DFT results

Ti2Co2GeTe [Pmc21] was studied in r2SCAN (remark: the magnetic order is undecided), where its magnetization M equals 0.00 Bohr magnetons per atom.
Within HSE06 with spin-orbit coupling where it matters, at 300 K, CaPbS2 [Fd-3m] (carriers: holes) is found to have a valence-band DOS effective mass md* from HSE06 of 1.42 m_e.
trigonal BaSi2 was studied in r2SCAN, where its weighted surface energy of the Wulff shape equals 0.50 J/m², its fraction of the Wulff shape covered by the predominant {hkl} family equals 27 %, its equilibrium morphology flatness equals 1, its elongation of the equilibrium morphology equals 1.39, its sphericity of the equilibrium crystal shape equals 0.93 and its formation energy of a 5 nm nanoparticle equals -0.321 eV per atom.
The (0001) surface of ErMgAg [P-62m] was studied in r2SCAN, where its surface formation energy equals 1.10 J/m².
Ta4SbSe [Pmma] was studied in r2SCAN, where its incompressibility equals 55 GPa.
monoclinic La2MgMnO6 (11-2) [P21/c, monoclinic] was studied in r2SCAN+U, where its surface formation energy equals 1.37 J/m².
Rh2Sn2I [I4/mmm] was studied in r2SCAN, where its cell volume per atom equals 24.6 Å3/atom.
Within HSE06, rhombohedral ordered Sr0.5Ca0.5O [R-3m, rhombohedral] is found to have a theoretical direct gap Eg^dir of 5.19 eV and a theoretical fundamental gap including spin–orbit effects of 4.92 eV.
Within learned potential, on a structure that it relaxed and DFT didn't, tetragonal Pt2HgGa (001) [P4/mmm, tetragonal] is found to have an O adsorption energy from a machine-learned potential (geometry optimized with that potential, not DFT) of 2.69 eV, an OH adsorption energy E_ads by machine-learned force field (MLFF-optimised geometry, not re-optimised with DFT) of 0.74 eV and a machine-learning force field (MLFF) ΔE_ads(O) − ΔE_ads(OH) after MLFF relaxation with no DFT refinement of 1.95 eV.
orthorhombic AgNpO4 [Cmmm, orthorhombic] (temperature: 1000) was studied in PET-OMat corrected by r2SCAN, by classical dynamics, where its linear thermal expansivity α averaged over 300–1000 K in molecular dynamics with a DFT-corrected ML force field equals 13.8 ×10⁻⁶ K⁻¹.
rhombohedral Al15WO24 [R32, rhombohedral] was studied in r2SCAN, where its incompressibility equals 254 GPa.
rhombohedral MgNi7Si4O16 (11-26) [R-3m, rhombohedral] was studied in r2SCAN+U, where its surface formation energy equals 1.96 J/m².